Computed values

r2SCAN meta-GGA gives Sb_W substitutional defect in amorphous W<sub>36</sub>Si<sub>14</sub>N<sub>50</sub> (averaged over the different sites) (remark: not checked against measurements; a learned potential made the glass; the glass settled further at some sites; other atoms move most in some hops; sites were chosen for an easy hop of the host's atom) a barrier to hop into a neighbouring W vacancy of 1.23 eV.
PBEsol on r2SCAN geometries gives Y_W substitutional defect in amorphous W<sub>39</sub>Si<sub>23</sub>N<sub>38</sub> (averaged over the different sites) (remark: not checked against measurements; a learned potential made the glass; some hops don't start from their lowest state; sites were chosen for an easy hop of the host's atom) a barrier to hop into a neighbouring W vacancy of 1.26 eV.
RPBE on r2SCAN geometries gives Ti_W substitutional defect in amorphous W<sub>64</sub>B<sub>20</sub>N<sub>16</sub> (averaged over the different sites) (remark: not checked against measurements; a learned potential made the glass; some hops end in hardly any well; sites were chosen for an easy hop of the host's atom) a barrier to hop into a neighbouring W vacancy of 0.38 eV and an activation energy of the vacancy hop relative to W's own (barrier difference less binding) of -0.71 eV.